CaCd3O2S2 (space group Pmm2); MVS (remark: doubtful); hole mass (harmonic mean over directions) 0.800 m_e